Relaxed structures from a DFT study of these cases:
- tris(acetylacetonato)ruthenium adsorbed on amorphous Al2O3 with 7.2 OH per nm²
- the reaction O-H* + Ru(acac)3 → O-Ru(acac)2* + Hacac (Ru(acac)3 = tris(acetylacetonato)ruthenium) on amorphous Al2O3 with 7.2 OH per nm²
- the reaction Ru(acac)3 → Ru(acac)2* + acac* (Ru(acac)3 = tris(acetylacetonato)ruthenium) on amorphous Al2O3 with 7.2 OH per nm²

They can include metastable forms and reference structures, such as a clean host or a free molecule. Learned potentials proposed many of the starting structures, and made any amorphous part.

A slab (Al72C15H49O128Ru, net moment 1 μB), relaxed in r2SCAN+rVV10 with the first 104 atoms held:
265
Lattice="14.9465 0 0 -0.4733 14.8365 0 0 0 35" pbc="T T F"
H 10.179 3.767 6
H 2.469 11.185 6
H 1.038 0.044 6.198
H 8.275 7.462 6.198
H 3.041 3.541 6.731
H 10.277 10.959 6.731
O 0.355 0.411 6.761
O 10.582 3.503 6.828
O 7.592 7.829 6.761
O 2.872 10.921 6.828
H 12.92 3.476 7.071
H 5.21 10.894 7.071
O 3.419 3.941 7.52
O 10.655 11.36 7.52
H 5.532 0.909 7.611
H 12.769 8.327 7.611
O 12.959 4.206 7.703
H 6.51 6.627 7.696
O 5.249 11.624 7.703
H 13.746 14.045 7.696
O 0.908 3.279 7.923
O 9.609 5.759 7.856
O 8.144 10.697 7.923
O 1.899 13.177 7.856
O 2.869 1.349 8.008
O 5.553 1.782 8.013
O 10.106 8.767 8.008
O 12.79 9.2 8.013
O 9.796 0.95 8.106
Al 0.861 1.464 8.097
Al 9.611 2.621 8.104
O 7.967 3.343 8.13
Al 11.228 4.802 8.081
O 2.086 8.368 8.106
Al 8.097 8.882 8.097
Al 1.901 10.039 8.104
O 0.257 10.761 8.13
Al 3.518 12.22 8.081
O 6.422 5.827 8.281
O 13.659 13.245 8.281
Al 8.092 5.105 8.485
Al 0.382 12.523 8.485
Al 4.02 2.601 8.626
O 11.853 6.381 8.639
Al 11.257 10.019 8.626
O 4.143 13.8 8.639
O 14.058 1.818 8.656
O 6.348 9.236 8.656
Al 2.06 4.405 8.78
Al 10.14 7.227 8.85
Al 9.296 11.824 8.78
Al 2.43 14.646 8.85
Al 14.329 3.702 8.858
Al 6.62 11.12 8.858
O 3.364 5.818 9.201
O 10.6 13.236 9.201
Al 6.812 2.434 9.336
O 10.482 3.667 9.326
Al 14.048 9.853 9.336
O 2.772 11.086 9.326
Al 10.332 0.011 9.432
O 1.192 0.202 9.424
Al 2.622 7.429 9.432
O 8.428 7.62 9.424
O 5.396 3.583 9.509
O 0.506 5.039 9.528
Al 5.085 5.312 9.5
O 12.633 11.001 9.509
O 7.743 12.458 9.528
Al 12.322 12.73 9.5
O 2.82 3.28 9.972
O 10.057 10.698 9.972
Al 12.64 7.015 10.114
Al 4.93 14.433 10.114
O 6.635 0.832 10.174
Al 13.199 1.684 10.16
O 8.344 5.219 10.245
O 13.872 8.251 10.174
Al 5.489 9.102 10.16
O 0.634 12.638 10.245
O 11.574 0.961 10.329
O 3.864 8.38 10.329
O 13.266 3.426 10.36
O 5.556 10.844 10.36
O 3.74 0.205 10.503
O 10.977 7.623 10.503
O 8.234 2.634 10.619
O 0.524 10.052 10.619
Al 7.493 6.852 10.739
O 1.411 7.275 10.674
Al -0.216 14.27 10.739
O 8.648 14.694 10.674
Al 9.451 3.925 10.782
Al 1.741 11.344 10.782
O 5.783 6.028 10.955
O 13.02 13.446 10.955
O 13.334 5.786 11.122
O 5.624 13.205 11.122
Al 0.322 5.853 11.183
Al 7.559 13.271 11.183
O 14.385 0.993 11.252
O 6.675 8.411 11.252
Al 7.978 1.094 11.604
Al 0.268 8.512 11.604
Al 2.657 3.548 11.642
Al 9.893 10.983 11.645
Al 12.511 4.33 11.699
Al 4.799 11.751 11.708
O 2.99 11.884 11.948
O 10.706 4.453 11.96
Al 2.94 0.408 12.09
Al 11.052 0.914 12.083
Al 10.182 7.839 12.091
Al 3.346 8.322 12.078
O 1.116 4.381 12.178
O 8.629 6.933 12.205
O 8.362 11.799 12.208
O 0.903 14.371 12.2
O 3.998 4.339 12.497
O 11.256 11.754 12.506
O 9.556 1.703 12.565
O 2.813 2.097 12.577
O 0.138 6.92 12.621
O 1.843 9.113 12.564
O 10.074 9.531 12.591
O 7.395 14.331 12.623
O 12.372 2.022 12.68
Al 5.184 5.742 12.684
O 4.653 9.415 12.67
Al 12.431 13.176 12.68
O 6.633 1.674 12.772
O 13.921 9.112 12.821
Al 13.977 1.226 12.903
Al 6.248 8.643 12.902
O 3.7 6.9 13.067
O 10.957 14.328 13.06
O 11.397 7.221 13.176
O 3.622 14.612 13.244
O 6.659 4.756 13.29
O 13.915 12.192 13.308
O 12.699 4.517 13.511
O 6.228 7.047 13.526
O 5.012 11.888 13.482
O 13.472 14.467 13.521
Al 7.821 6.267 13.691
Al 0.148 13.712 13.713
Al 5.417 0.771 13.826
Al 6.649 3.101 13.808
Al 10.828 4.821 13.819
Al 12.663 8.212 13.807
Al 13.855 10.557 13.802
Al 3.21 12.322 13.841
Al 0.673 3.856 13.853
Al 7.872 11.291 13.893
O 14.493 2.508 13.97
Al 3.682 3.44 14.044
O 6.813 9.89 13.971
Al 10.883 10.84 14.04
Al 9.48 2.037 14.308
Al 0.334 6.88 14.324
Al 1.833 9.474 14.286
Al 7.537 14.278 14.331
O 9.111 5.151 14.35
Al 4.865 10.254 14.426
O 1.506 12.727 14.386
O 5.076 2.474 14.488
Al 12.566 2.768 14.462
O 12.309 9.894 14.504
O 10.804 3.147 14.55
O 3.091 10.608 14.556
H 8.666 4.208 14.652
O 8.091 2.955 14.78
O 2.055 3.186 14.762
O 0.095 5.208 14.799
O 0.404 10.433 14.796
O 9.274 10.555 14.798
H 0.821 11.372 14.817
O 1.216 0.117 14.935
O 9.484 0.323 14.874
O 4.014 5.098 14.911
Al 3.512 6.979 14.931
O 13.626 7.223 14.939
O 8.553 7.448 14.898
O 1.764 7.778 14.888
O 11.186 12.497 14.92
O 7.364 12.627 14.894
Al 10.72 14.387 14.916
O 5.932 14.683 14.954
Al 13.159 5.428 15.087
O 12.311 1.069 15.188
O 4.581 8.514 15.156
O 11.387 5.74 15.327
O 3.749 13.153 15.411
Al 1.542 1.695 15.622
Al 8.741 9.048 15.606
Al 5.527 12.951 15.616
Al 2.205 14.024 15.634
Al 9.854 6.508 15.828
O 13.121 3.779 15.947
H 4.091 5.02 15.876
H 11.184 12.434 15.89
O 5.414 11.102 15.959
O 3.142 0.942 16.098
H 12.534 1.005 16.124
H 4.85 8.464 16.081
H 13.937 3.413 16.348
O 10.278 8.297 16.295
H 6.189 10.672 16.373
O 3.531 6.673 16.698
O 10.744 14.12 16.708
O 7.597 9.521 16.828
O 0.474 2.273 16.866
H 3.523 1.109 16.975
H 10.813 8.573 17.038
H 9.977 14.487 17.15
H 8.128 12.192 17.228
O 9.199 5.898 17.297
H 2.989 7.229 17.256
O 1.71 13.421 17.281
H 2.11 12.548 17.391
O 5.846 13.362 17.363
H 9.256 4.964 17.493
H 7.357 8.848 17.468
H 0.34 1.682 17.618
H 2.511 3.73 17.912
H 4.226 3.37 18.136
C 7.903 12.541 18.235
H 12.054 14.818 18.297
C 6.444 12.871 18.375
H 8.472 13.461 18.4
O 3.036 1.177 18.69
C 3.279 3.511 18.662
O 0.465 0.171 18.964
H 13.297 1.415 19.033
H 8.232 11.806 18.967
O 3.721 13.548 19.134
C 13.076 0.358 19.171
Ru 1.808 14.209 19.187
H 3.362 4.362 19.332
C 13.866 14.412 19.34
C 2.899 2.25 19.372
H -0.141 10.095 19.63
C 5.836 12.687 19.621
O 1.137 12.413 19.736
C 13.8 13.106 19.838
H 12.422 0.23 20.034
C -0.1 12.191 19.98
C 4.516 13.015 19.969
H 12.811 12.749 20.092
C 14.552 10.791 20.433
H 6.451 12.263 20.403
C 2.439 2.281 20.694
H 13.508 10.657 20.704
O 1.707 14.779 21.085
H 2.381 3.248 21.172
H 0.239 10.542 21.286
H 3.051 12.322 21.354
C 4.047 12.764 21.373
C 2.15 1.164 21.477
H 4.738 12.124 21.917
H 3.958 13.717 21.899
C 1.796 1.329 22.924
H 0.82 0.878 23.11
H 1.778 2.374 23.226
H 2.519 0.789 23.54

A slab (Al72C15H49O128Ru, net moment 1 μB), relaxed in r2SCAN+rVV10 with the first 104 atoms held:
265
Lattice="14.9465 0 0 -0.4733 14.8365 0 0 0 35" pbc="T T F"
H 10.179 3.767 6
H 2.469 11.185 6
H 1.038 0.044 6.198
H 8.275 7.462 6.198
H 3.041 3.541 6.731
H 10.277 10.959 6.731
O 0.355 0.411 6.761
O 10.582 3.503 6.828
O 7.592 7.829 6.761
O 2.872 10.921 6.828
H 12.92 3.476 7.071
H 5.21 10.894 7.071
O 3.419 3.941 7.52
O 10.655 11.36 7.52
H 5.532 0.909 7.611
H 12.769 8.327 7.611
O 12.959 4.206 7.703
H 6.51 6.627 7.696
O 5.249 11.624 7.703
H 13.746 14.045 7.696
O 0.908 3.279 7.923
O 9.609 5.759 7.856
O 8.144 10.697 7.923
O 1.899 13.177 7.856
O 2.869 1.349 8.008
O 5.553 1.782 8.013
O 10.106 8.767 8.008
O 12.79 9.2 8.013
O 9.796 0.95 8.106
Al 0.861 1.464 8.097
Al 9.611 2.621 8.104
O 7.967 3.343 8.13
Al 11.228 4.802 8.081
O 2.086 8.368 8.106
Al 8.097 8.882 8.097
Al 1.901 10.039 8.104
O 0.257 10.761 8.13
Al 3.518 12.22 8.081
O 6.422 5.827 8.281
O 13.659 13.245 8.281
Al 8.092 5.105 8.485
Al 0.382 12.523 8.485
Al 4.02 2.601 8.626
O 11.853 6.381 8.639
Al 11.257 10.019 8.626
O 4.143 13.8 8.639
O 14.058 1.818 8.656
O 6.348 9.236 8.656
Al 2.06 4.405 8.78
Al 10.14 7.227 8.85
Al 9.296 11.824 8.78
Al 2.43 14.646 8.85
Al 14.329 3.702 8.858
Al 6.62 11.12 8.858
O 3.364 5.818 9.201
O 10.6 13.236 9.201
Al 6.812 2.434 9.336
O 10.482 3.667 9.326
Al 14.048 9.853 9.336
O 2.772 11.086 9.326
Al 10.332 0.011 9.432
O 1.192 0.202 9.424
Al 2.622 7.429 9.432
O 8.428 7.62 9.424
O 5.396 3.583 9.509
O 0.506 5.039 9.528
Al 5.085 5.312 9.5
O 12.633 11.001 9.509
O 7.743 12.458 9.528
Al 12.322 12.73 9.5
O 2.82 3.28 9.972
O 10.057 10.698 9.972
Al 12.64 7.015 10.114
Al 4.93 14.433 10.114
O 6.635 0.832 10.174
Al 13.199 1.684 10.16
O 8.344 5.219 10.245
O 13.872 8.251 10.174
Al 5.489 9.102 10.16
O 0.634 12.638 10.245
O 11.574 0.961 10.329
O 3.864 8.38 10.329
O 13.266 3.426 10.36
O 5.556 10.844 10.36
O 3.74 0.205 10.503
O 10.977 7.623 10.503
O 8.234 2.634 10.619
O 0.524 10.052 10.619
Al 7.493 6.852 10.739
O 1.411 7.275 10.674
Al -0.216 14.27 10.739
O 8.648 14.694 10.674
Al 9.451 3.925 10.782
Al 1.741 11.344 10.782
O 5.783 6.028 10.955
O 13.02 13.446 10.955
O 13.334 5.786 11.122
O 5.624 13.205 11.122
Al 0.322 5.853 11.183
Al 7.559 13.271 11.183
O 14.385 0.993 11.252
O 6.675 8.411 11.252
Al 7.978 1.094 11.604
Al 0.268 8.512 11.604
Al 2.661 3.551 11.641
Al 9.897 10.971 11.643
Al 12.513 4.327 11.697
Al 4.798 11.748 11.702
O 2.997 11.887 11.95
O 10.708 4.464 11.951
Al 2.936 0.41 12.085
Al 11.056 0.918 12.085
Al 10.175 7.828 12.086
Al 3.338 8.338 12.088
O 1.121 4.372 12.181
O 8.615 6.939 12.22
O 8.362 11.794 12.194
O 0.905 14.357 12.215
O 3.998 4.34 12.5
O 11.237 11.757 12.503
O 9.555 1.701 12.565
O 2.821 2.096 12.57
O 0.138 6.925 12.613
O 1.84 9.119 12.576
O 10.056 9.516 12.576
O 7.385 14.34 12.62
O 12.367 2.045 12.667
Al 5.176 5.754 12.698
O 4.65 9.465 12.668
Al 12.426 13.165 12.693
O 6.643 1.701 12.757
O 13.865 9.114 12.765
Al 13.958 1.238 12.899
Al 6.244 8.664 12.896
O 3.723 6.923 13.073
O 10.966 14.34 13.073
O 11.37 7.184 13.184
O 3.673 14.606 13.168
O 6.65 4.777 13.323
O 13.873 12.184 13.336
O 12.704 4.529 13.506
O 6.225 7.076 13.537
O 4.986 11.962 13.515
O 13.472 14.487 13.54
Al 7.81 6.294 13.717
Al 0.117 13.719 13.726
Al 5.43 0.785 13.757
Al 6.653 3.115 13.818
Al 10.847 4.87 13.802
Al 12.658 8.202 13.777
Al 13.886 10.524 13.839
Al 3.121 12.31 13.813
Al 0.689 3.835 13.859
Al 7.92 11.26 13.875
O 14.499 2.496 13.974
Al 3.679 3.432 14.048
O 6.774 9.932 13.962
Al 10.908 10.848 14.046
Al 9.49 2.059 14.305
O 9.12 5.175 14.334
Al 0.343 6.884 14.313
Al 1.782 9.473 14.324
O 1.393 12.579 14.312
Al 7.588 14.294 14.323
O 5.071 2.45 14.482
Al 12.56 2.793 14.467
O 10.802 3.179 14.534
O 12.294 9.863 14.505
Al 4.838 10.221 14.459
O 3.083 10.617 14.539
H 0.987 11.687 14.645
H 8.704 4.27 14.657
O 8.083 2.935 14.789
O 2.065 3.137 14.771
O 0.109 5.203 14.77
O 0.362 10.323 14.809
O 9.291 10.533 14.788
O 7.348 12.622 14.808
O 1.339 0.059 14.944
O 9.503 0.341 14.882
O 4.023 5.088 14.899
O 13.626 7.215 14.913
O 1.792 7.738 14.876
O 11.193 12.496 14.913
Al 10.749 14.4 14.946
O 5.923 14.639 14.899
Al 3.521 6.989 14.956
O 8.532 7.446 14.972
Al 13.171 5.433 15.084
Al 5.452 12.865 15.09
O 12.32 1.102 15.19
O 4.581 8.539 15.19
O 11.397 5.749 15.344
O 3.678 13.213 15.346
Al 1.499 1.674 15.669
Al 8.765 9.058 15.662
H 4.288 5.018 15.831
O 13.125 3.797 15.939
Al 9.869 6.508 15.851
O 5.398 11.223 15.943
H 11.24 12.436 15.884
Al 2.193 14.023 15.919
H 12.745 0.965 16.047
H 4.685 8.509 16.152
H 13.928 3.385 16.339
O 10.278 8.288 16.346
H 6.206 10.841 16.344
O 2.975 0.947 16.449
H 5.671 1.233 16.732
O 3.679 6.83 16.721
O 10.819 14.067 16.696
O 0.283 2.24 16.781
O 7.601 9.634 16.812
H 7.177 2.159 16.88
H 0.133 5.697 16.942
H 10.96 8.622 16.928
H 3.5 1.418 17.125
O 9.207 5.766 17.264
H 3.129 6.252 17.259
O 1.513 13.231 17.287
H 10.361 14.638 17.311
C 6.258 1.87 17.387
H 1.71 12.305 17.427
H 7.334 9.054 17.528
H 9.663 4.993 17.599
H 0.826 7.184 17.557
H 0.594 2.346 17.692
H 7.134 4.363 17.768
C 0.233 6.308 17.839
C 5.477 3.051 17.854
O 4.199 2.842 18.011
C 6.117 4.248 18.124
H 14.207 6.637 18.201
H 5.728 7.301 18.194
H 6.516 1.285 18.278
O 2.039 4.939 18.407
H 7.32 6.538 18.483
H 0.545 14.44 18.836
C 5.58 5.332 18.855
C 0.981 5.501 18.85
C 6.301 6.643 18.857
O 1.817 2.308 19.357
H 14.805 0.781 19.486
Ru 3.22 3.737 19.526
O 4.509 5.286 19.531
C 0.772 0.229 19.704
H 6.286 7.078 19.856
C 1.902 1.175 19.955
C 0.518 5.45 20.171
H 14.532 5.956 20.378
H 0.139 14.403 20.553
O 4.427 2.669 20.698
C 2.969 0.773 20.769
C 4.127 1.488 21.088
O 2.342 4.334 21.204
H 2.413 14.62 21.196
C 1.203 4.915 21.26
H 6.126 0.87 21.475
C 5.159 0.862 21.982
H 4.43 14.679 22.258
C 0.631 5.024 22.641
H 14.632 5.56 22.654
H 5.269 1.466 22.884
H 0.484 4.019 23.043
H 1.347 5.527 23.293

A slab (Al72C15H49O128Ru, net moment 1 μB), relaxed in r2SCAN+rVV10 with the first 104 atoms held:
265
Lattice="14.9465 0 0 -0.4733 14.8365 0 0 0 35" pbc="T T F"
H 10.179 3.767 6
H 2.469 11.185 6
H 1.038 0.044 6.198
H 8.275 7.462 6.198
H 3.041 3.541 6.731
H 10.277 10.959 6.731
O 0.355 0.411 6.761
O 10.582 3.503 6.828
O 7.592 7.829 6.761
O 2.872 10.921 6.828
H 12.92 3.476 7.071
H 5.21 10.894 7.071
O 3.419 3.941 7.52
O 10.655 11.36 7.52
H 5.532 0.909 7.611
H 12.769 8.327 7.611
O 12.959 4.206 7.703
H 6.51 6.627 7.696
O 5.249 11.624 7.703
H 13.746 14.045 7.696
O 0.908 3.279 7.923
O 9.609 5.759 7.856
O 8.144 10.697 7.923
O 1.899 13.177 7.856
O 2.869 1.349 8.008
O 5.553 1.782 8.013
O 10.106 8.767 8.008
O 12.79 9.2 8.013
O 9.796 0.95 8.106
Al 0.861 1.464 8.097
Al 9.611 2.621 8.104
O 7.967 3.343 8.13
Al 11.228 4.802 8.081
O 2.086 8.368 8.106
Al 8.097 8.882 8.097
Al 1.901 10.039 8.104
O 0.257 10.761 8.13
Al 3.518 12.22 8.081
O 6.422 5.827 8.281
O 13.659 13.245 8.281
Al 8.092 5.105 8.485
Al 0.382 12.523 8.485
Al 4.02 2.601 8.626
O 11.853 6.381 8.639
Al 11.257 10.019 8.626
O 4.143 13.8 8.639
O 14.058 1.818 8.656
O 6.348 9.236 8.656
Al 2.06 4.405 8.78
Al 10.14 7.227 8.85
Al 9.296 11.824 8.78
Al 2.43 14.646 8.85
Al 14.329 3.702 8.858
Al 6.62 11.12 8.858
O 3.364 5.818 9.201
O 10.6 13.236 9.201
Al 6.812 2.434 9.336
O 10.482 3.667 9.326
Al 14.048 9.853 9.336
O 2.772 11.086 9.326
Al 10.332 0.011 9.432
O 1.192 0.202 9.424
Al 2.622 7.429 9.432
O 8.428 7.62 9.424
O 5.396 3.583 9.509
O 0.506 5.039 9.528
Al 5.085 5.312 9.5
O 12.633 11.001 9.509
O 7.743 12.458 9.528
Al 12.322 12.73 9.5
O 2.82 3.28 9.972
O 10.057 10.698 9.972
Al 12.64 7.015 10.114
Al 4.93 14.433 10.114
O 6.635 0.832 10.174
Al 13.199 1.684 10.16
O 8.344 5.219 10.245
O 13.872 8.251 10.174
Al 5.489 9.102 10.16
O 0.634 12.638 10.245
O 11.574 0.961 10.329
O 3.864 8.38 10.329
O 13.266 3.426 10.36
O 5.556 10.844 10.36
O 3.74 0.205 10.503
O 10.977 7.623 10.503
O 8.234 2.634 10.619
O 0.524 10.052 10.619
Al 7.493 6.852 10.739
O 1.411 7.275 10.674
Al -0.216 14.27 10.739
O 8.648 14.694 10.674
Al 9.451 3.925 10.782
Al 1.741 11.344 10.782
O 5.783 6.028 10.955
O 13.02 13.446 10.955
O 13.334 5.786 11.122
O 5.624 13.205 11.122
Al 0.322 5.853 11.183
Al 7.559 13.271 11.183
O 14.385 0.993 11.252
O 6.675 8.411 11.252
Al 7.978 1.094 11.604
Al 0.268 8.512 11.604
Al 2.664 3.555 11.641
Al 9.899 10.975 11.642
Al 12.506 4.332 11.702
Al 4.799 11.746 11.703
O 10.703 4.449 11.955
O 2.997 11.883 11.952
Al 2.937 0.413 12.085
Al 11.058 0.91 12.081
Al 10.181 7.833 12.09
Al 3.34 8.335 12.089
O 1.125 4.37 12.182
O 8.615 6.958 12.211
O 8.363 11.796 12.196
O 0.907 14.359 12.215
O 4.008 4.335 12.503
O 11.24 11.759 12.501
O 9.554 1.698 12.563
O 2.827 2.1 12.573
O 0.14 6.923 12.612
O 1.842 9.117 12.576
O 10.065 9.524 12.58
O 7.383 14.34 12.619
O 12.362 2.031 12.673
Al 5.182 5.761 12.693
O 4.653 9.457 12.67
Al 12.428 13.16 12.694
O 6.676 1.694 12.793
O 13.874 9.115 12.77
Al 13.956 1.232 12.899
Al 6.252 8.653 12.9
O 3.722 6.917 13.073
O 10.955 14.336 13.077
O 11.383 7.197 13.181
O 3.681 14.616 13.164
O 6.656 4.773 13.303
O 13.88 12.183 13.332
O 12.696 4.517 13.51
O 6.231 7.061 13.528
O 4.984 11.959 13.515
O 13.469 14.481 13.539
Al 7.842 6.3 13.725
Al 0.117 13.713 13.724
Al 5.433 0.776 13.77
Al 6.61 3.133 13.786
Al 10.814 4.868 13.824
Al 12.664 8.203 13.786
Al 13.892 10.524 13.841
Al 3.12 12.29 13.817
Al 0.684 3.829 13.858
Al 7.925 11.248 13.877
O 14.498 2.488 13.974
Al 3.666 3.428 14.048
O 6.765 9.936 13.958
Al 10.908 10.836 14.04
Al 9.522 2.041 14.29
Al 0.342 6.878 14.312
Al 1.783 9.466 14.326
O 1.396 12.575 14.315
Al 7.586 14.278 14.32
O 9.149 5.243 14.356
O 5.071 2.45 14.482
Al 12.564 2.793 14.468
O 12.303 9.868 14.507
Al 4.847 10.21 14.459
O 3.088 10.605 14.544
O 10.799 3.165 14.551
H 0.986 11.678 14.647
O 8.097 2.994 14.782
O 2.058 3.128 14.774
H 8.507 3.953 14.797
O 0.107 5.197 14.767
O 0.37 10.329 14.811
O 9.296 10.536 14.792
O 7.347 12.614 14.806
O 1.337 0.052 14.944
O 9.483 0.35 14.887
O 4.012 5.076 14.904
O 13.633 7.214 14.918
O 1.792 7.733 14.877
O 11.202 12.494 14.91
Al 10.751 14.39 14.949
O 5.927 14.635 14.909
Al 3.521 6.983 14.955
O 8.468 7.485 14.989
Al 13.162 5.43 15.088
Al 5.452 12.853 15.093
O 12.315 1.093 15.193
O 4.588 8.528 15.19
O 3.68 13.209 15.34
O 11.41 5.739 15.36
Al 1.498 1.665 15.673
Al 8.784 9.063 15.691
H 4.25 5.013 15.843
Al 9.815 6.454 15.782
O 13.132 3.785 15.94
O 5.402 11.216 15.946
H 11.252 12.421 15.879
Al 2.191 14.012 15.913
H 12.732 0.967 16.055
H 4.699 8.493 16.151
H 13.935 3.374 16.341
O 10.294 8.254 16.3
H 6.216 10.84 16.345
O 2.982 0.938 16.441
H 5.73 1.276 16.681
O 3.68 6.817 16.721
O 10.784 14.059 16.695
O 0.286 2.224 16.791
O 7.638 9.683 16.841
H 0.184 5.679 16.914
H 11.009 8.551 16.862
H 7.248 2.127 17.036
H 3.506 1.405 17.12
O 9.171 5.762 17.243
H 3.114 6.256 17.261
O 1.518 13.22 17.284
H 10.343 14.644 17.309
C 6.271 1.851 17.427
H 1.707 12.292 17.417
H 0.736 7.18 17.635
H 7.352 9.104 17.55
H 0.597 2.325 17.703
H 9.714 5.094 17.663
H 7.155 4.344 17.834
C 0.2 6.248 17.842
C 5.49 3.037 17.883
O 4.208 2.829 18.014
C 6.129 4.23 18.165
H 14.138 6.489 18.174
H 5.716 7.293 18.223
H 6.414 1.204 18.3
O 2.026 4.904 18.41
H 7.311 6.533 18.493
H 0.57 14.403 18.842
C 5.576 5.322 18.876
C 0.959 5.448 18.852
C 6.296 6.633 18.877
O 1.825 2.279 19.362
H 14.825 0.739 19.492
Ru 3.218 3.717 19.53
O 4.495 5.279 19.532
C 0.796 0.193 19.709
H 6.287 7.064 19.879
C 1.921 1.145 19.957
C 0.497 5.394 20.173
H 14.505 5.889 20.379
H 0.169 14.368 20.561
O 4.433 2.659 20.704
C 2.994 0.749 20.765
C 4.144 1.474 21.089
O 2.339 4.31 21.207
H 2.448 14.592 21.186
C 1.194 4.877 21.263
H 6.136 0.812 21.448
C 5.183 0.853 21.979
H 4.433 14.689 22.301
C 0.637 5.006 22.648
H 14.6 5.469 22.654
H 5.334 1.489 22.853
H 0.578 4.016 23.104
H 1.32 5.599 23.258
